Simulation summary

polar tetragonal (P4mm) PbTiO3(001) slab between the (001) faces of two short-circuited platinum electrodes, 25 cation planes thick, ending in PbO, fcc Pt strained to fit the film, abrupt single-domain model, planes counted from the interface that the polarization points away from
functional: r2SCAN+rVV10
remark: not checked against measurements
out-of-plane polar offset Δz(cation–anion) at cation plane 25: 0.48 Å